DFT (PBEsol) predicts that the (100) surface plane of KAuBr₃ (potassium gold bromide) (#12) (5.4 Å film) has a calculated smallest valence-to-conduction band gap at the same k-point of 0.564 eV. DFT-LDA predicts that a Zn₂SeTe(010) slab (#8) (10.4 Å film) has an E_vac − E_CBM of 3.90 eV. N12 predicts that Y3Rh2AgIn3 (P31m) has a N(E) within ~0.4 eV of EF of 0.631 states/eV per atom. HSE06 hybrid DFT predicts that a Cu₂HgGeS₃Te(010) slab (#8) (11.9 Å film) has a calculated band gap of 1.62 eV. r²SCAN+SOC predicts that the (110) surface plane of V₅Mo₄Rh intermetallic (#123) (8.6 Å film) has a calculated band gap of 0.00 eV. r²SCAN+D3(BJ)-ATM predicts that the (110) surface plane of VNbO₄ (vanadium niobium oxide) (#12) (11.0 Å film) (remark: doubtful: it includes the strain energy of another functional's geometry) has a surface formation energy of 0.98 J/m2. HSE06 hybrid DFT predicts that a substitutional As impurity at the Sb site in InGa₃P₃Sb (#25) (1 in 4) has a calculated widest DOS gap near the Fermi level EF of 0.841 eV and a calculated E_gap (HOMO-LUMO) of 0.841 eV. r2SCAN meta-GGA predicts that a neutral In vacancy (site 1 of 8) in In₈P₇Sb (#160) (48-atom cell) (remark: doubtful: the moment doesn't fit the electron count, so bands are partly filled on this k-mesh) has a calculated E_gap (HOMO-LUMO) of 0.000 eV. r²SCAN0 predicts that a substitutional Ge impurity at the Ga site (site 1 of 2) in GaAl₃As₄ (gallium aluminum arsenide) (#8) (1 in 4) (remark: doubtful) has a calculated widest DOS gap near the Fermi level EF of 1.276 eV, a M_tot per cell of 0.000 μ_B and a maximum atom-resolved spin moment of 0.000 μ_B. Experimentally, undoped Ga0.25Al0.75As (alloy, F-43m) has a band gap of 2.0 eV (300 K, indirect, Schottky barrier photoresponse). r2SCAN meta-GGA predicts that a substitutional Sn impurity at the Ga site (site 1 of 5) in Ga₅Al₂As₅Sb₂ (#1) (1 in 10) has a unit-cell edge length a of 4.156 angstrom, a unit-cell edge length b of 9.246 angstrom, a c of 10.15 angstrom, an average of the 4 shortest interatomic distances from the doping site of 2.673 angstrom and a change in average atomic volume of 2.840 %. SevenNet-l3i5 (machine-learned potential) gives the (100) surface of Mn4GaAl (Cmmm) (7.8 Å film) a surface formation energy of 1.53 J/m2. HSE12 gives the (100) surface of GdCuGa3 (I4mm) (4.1 Å film) (remark: doubtful: it includes the strain energy of another functional's geometry) a surface formation energy of 1.16 J/m2.